Simulation summary

When the (112) surface plane of Mg6PrSi2 in P4/mmm, No. 123 is calculated with RPBE (remark: on (112), N next to Mg, H to Si), the E_ads(dissociated NH3, adjacent fragments, RPBE) is -0.66 eV.
When the (10-10) surface of Zr9Mo4B in P63/mmc is calculated with RPBE (remark: on the first side of (10−10), N next to Zr, H to Mo and Zr), the E_ads(dissociated NH3, adjacent fragments, RPBE) is -2.09 eV.
We ran RPBE on the (010) surface plane of Hg2Sr3Tl in Cmmm, No. 65 (remark: on (010), N nearest to Sr, H to Hg) and found that its E_ads(dissociated NH3, adjacent fragments, RPBE) is -0.52 eV.
When the (011) surface of Li4Tb3Sn4 in Immm is calculated with RPBE (remark: on (011), N next to Li and Tb, H to Sn and Tb), the E_ads(dissociated NH3, adjacent fragments, RPBE) is -0.70 eV.
When the (101) surface plane of CoSiTi in Pnma, No. 62 is calculated with RPBE (remark: on (101), next to Co and Ti), the E_ads(dissociated NH3, adjacent fragments, RPBE) is -1.93 eV.